Computed values

Compound	Space group	Case	Method	Remark	Result
As1 B2 P1	P-4m2	neutral vacancy on the As sublattice (V_As), 32-atom cell	DFT (PBEsol)	doubtful: the moment doesn't fit the electron count, so bands are partly filled on this k-mesh	cell spin magnetic moment 0.876 μ_B; largest local magnetic moment (spin contribution) 0.034 μ_B
MgZr2N	R3m	neutral N vacancy, 28-atom cell, from the pure elements	DFT (PBEsol)	-	defect formation enthalpy ΔHf 4.37 eV